First-principles data

Crystal; Space group; Theory; Result; observed
orthorhombic La₃Bi₂Te; Immm, orthorhombic; r2SCAN, from the optical spectrum; Drude plasma frequency 3.25 eV; -
orthorhombic CaMnSnO₄; Pnma, orthorhombic; r2SCAN+U; bulk modulus K 96 GPa; -
half-Heusler TiPtSn; -; r2SCAN+rVV10; "shear modulus G 64 GPa; modulus of elasticity 169 GPa"; -
orthorhombic Cs₂S₂; Immm, orthorhombic; r²SCAN; "D_calc 3.18 g/cm^3; energy relative to competing phases -55 meV atom⁻¹; E_coh per atom 2.94 eV atom⁻¹"; density = 3.83 g/cm³